rev-vdW-DF2//r2SCAN+rVV10 run on CoCp2 adsorbed on amorphous HfO2 with 6.7 F per nm², coverage 0.84 per nm², intact (remark: not checked against measurements; one small patch, and a learned potential made the glass; the surface is metastable, as it has a lower form) finished: E_slab+ads − E_slab − E_ads,free = -0.96 eV
r2SCAN on HSE06 geometries run on monoclinic IGZO in P2/m, Re substituting for Ga, Ga and Zn ordered in rows, charge +2, spin 1, about Cs symmetry, nucleus: Ga with 4 O at 1.85 to 1.91 Å, 3.26 Å from the atom with the most spin (remark: the isotropic part lacks core polarization; in a test radical the isotropic part was over 25% off the all-electron value) finished: ⁶⁹Ga isotropic hyperfine coupling = 56.1 MHz, ⁶⁹Ga anisotropic hyperfine parameter b (A∥ = a + 2b) = 1.84 MHz